| Formula | System | Functional | Remark | ⁶⁷Zn quadrupolar coupling constant C_Q [MHz] |
|---|---|---|---|---|
| amorphous In-Ga-Zn-O (In:Ga:Zn = 2:1:1) | Zn atom (bonded to 4 O at 1.89 to 2.20 Å), pristine, quenched model 4 | r²SCAN with semicore states | such values missed their lab check; a learned potential made the glass | 28.8 |